bond-order (force field) gives zinc-blende cadmium selenide (space group F$\bar{4}$3m, No. 216) an energy relative to the wurtzite structure of -0.32 meV/atom.